Task: estimate the r²SCAN result for tetragonal GaZn3Mg4Sr2 (P-4m2).
Answer: first-neighbor distance r(Mg–Zn) 2.70 Å, first-neighbor distance r(Mg–Ga) 2.72 Å and first-neighbor distance r(Sr–Mg) 3.54 Å

Q: What does r²SCAN give for monoclinic Zn8CuNi2 (C2/m)?
A: The first-neighbor distance r(Ni–Zn) is 2.48 Å and the first-neighbor distance r(Cu–Zn) is 2.59 Å.